Calculated properties

Rb2CdCl2Br2 (I4/mmm, #139), Cu(i)[0] defect, relative to the pure elements, supercell of 35 atoms; N12 (remark: doubtful: it includes the strain energy of another functional's geometry); E_f: 2.0 eV
Sr2PtPd3 (R-3m), neutral H interstitial, 24-atom cell, from the pure elements; rev-vdW-DF2 (remark: doubtful: it includes the strain energy of another functional's geometry); E_f: 0.2 eV
Rb2Co2NiS4 (Fmmm, #69), Va(Ni)[0] defect, relative to the pure elements, supercell of 36 atoms; DFT (r2SCAN); E_f: 1.7 eV
IrGe2 (C2/m), neutral Ge vacancy (site 3 of 3), 36-atom cell, Ge-rich; AM05 (remark: doubtful: it includes the strain energy of another functional's geometry); E_f: 2.3 eV
MgHfNi4 (F-43m, #216), Va(Mg)[0] defect, relative to the pure elements, supercell of 24 atoms; N12 (remark: doubtful: it includes the strain energy of another functional's geometry); E_f: 2.1 eV
Ge5Si5C2 (P3m1, #156), Va(Si)[0] defect (next to 4 Si), relative to the pure elements, supercell of 36 atoms; DFT (r2SCAN) (remark: doubtful); E_f: 2.7 eV
YCo2P2 (P-3m1, #164), Va(P)[0] defect, relative to the pure elements, supercell of 30 atoms; rMS-RPBEl (remark: doubtful: it includes the strain energy of another functional's geometry); E_f: 4.2 eV
In6GaP4As3 (Cm), neutral As-on-In antisite (site 5 of 6), 42-atom cell, from the pure elements; DFT (PBEsol); E_f: 1.6 eV